Formula	Symmetry	Case	Theory	Remark	Result
LaPd3S4	Pm-3n	(211) face, slab: large	RPBE	relaxed again to a volume 11% larger than its try's	DFT-RPBE adsorption energy E_ads of O 0.82 eV
Mn2FeRh4Sb	P4/mmm	(100) face	RPBE	-	DFT-RPBE adsorption energy E_ads of O -0.29 eV
Sr2LuCu4O8	Cmmm	(010) face	RPBE	-	DFT-RPBE adsorption energy E_ads of O 2.46 eV
BaY2Pd3	Cmcm	(010) face	RPBE	-	DFT-RPBE adsorption energy E_ads of O -0.79 eV
FeMoN2	P63/mmc	(10-13) face	RPBE	-	DFT-RPBE adsorption energy E_ads of O -1.19 eV; CO adsorption energy using the revised PBE functional of Hammer, Hansen and Nørskov -1.32 eV; relative adsorption energy E_ad(O) − E_ad(CO) at the RPBE level 0.12 eV
TbNiIrAs2	P4/nmm	(112) face	RPBE	-	DFT-RPBE adsorption energy E_ads of O 0.40 eV; CO adsorption energy using the revised PBE functional of Hammer, Hansen and Nørskov -1.39 eV; relative adsorption energy E_ad(O) − E_ad(CO) at the RPBE level 1.79 eV
Ti7Rh10Ga3	Cm	(001) face	RPBE	-	DFT-RPBE adsorption energy E_ads of O -0.61 eV; OH adsorption energy using the revised PBE functional of Hammer, Hansen and Nørskov -1.11 eV; relative adsorption energy E_ad(O) − E_ad(OH) at the RPBE level 0.50 eV
Cu2Ga	R3m	(11-20) surface	RPBE	relaxed again to a volume 9% larger than its try's	DFT-RPBE adsorption energy E_ads of O 0.23 eV; CO adsorption energy using the revised PBE functional of Hammer, Hansen and Nørskov -0.86 eV; relative adsorption energy E_ad(O) − E_ad(CO) at the RPBE level 1.09 eV
Mg6Ni16P7	Fm-3m	-	RPBE	-	DFT-RPBE adsorption energy E_ads of O -0.91 eV
LuSc3Sb4	Pm-3m	(100) face, slab: large	RPBE	-	DFT-RPBE adsorption energy E_ads of O -0.53 eV
Hf4Cd3PbN2	P-3m1	(0001) surface, slab: large	RPBE	relaxed again to a volume 11% larger than its try's	DFT-RPBE adsorption energy E_ads of O 0.94 eV
KY2Bi20Cu12O24Se10	Pmm2	(001) face	RPBE	-	DFT-RPBE adsorption energy E_ads of O 1.33 eV; CO adsorption energy using the revised PBE functional of Hammer, Hansen and Nørskov -0.15 eV; relative adsorption energy E_ad(O) − E_ad(CO) at the RPBE level 1.48 eV
Sc5Hg2B8	P-3m1	(0001) face, slab: large	RPBE	-	DFT-RPBE adsorption energy E_ads of O 1.91 eV
Na2PtCuSn2	P3m1	(0001) face	RPBE	relaxed again to a volume 8% larger than its try's	DFT-RPBE adsorption energy E_ads of O 0.14 eV; CO adsorption energy using the revised PBE functional of Hammer, Hansen and Nørskov -0.69 eV; relative adsorption energy E_ad(O) − E_ad(CO) at the RPBE level 0.83 eV